First-principles data

Compound; Space group; System; Theory; Remark; Result
Sn substituting for one Si atom at a depth of 4.1 Å in Si-terminated NbSi2(10-12); -; -; r²SCAN+rVV10 on rescaled rev-vdW-DF2 geometries; the same calculation in rev-vdW-DF2 missed its lab check on pure metals; E_f(Sn_Si) with μ_Sn from solid α-Sn and μ_Si from solid Si 1.50 eV
3C-SiC; F-43m; Pd on Si's site, charge +2, no free-carrier scattering, 1e20 defects/cm³; r²SCAN + T-matrix and Boltzmann transport; "this method missed its lab check on dopants that give free carriers; the defect's scattering is probably a little low; may not be converged in the phonon mesh"; phonon thermal conductivity at room temperature with defect-induced force-constant changes but no mass difference 310 W/m-K